Computed values

compound	system	theory	remark	E_seg,min (from a bulk Cu substitutional site, negative if bound) [eV]
Sc at the Σ5 (001) twist GB in fcc Cu	0.64 nm² per solute atom	r²SCAN	this method missed its lab check; may depend strongly on the coverage	-0.70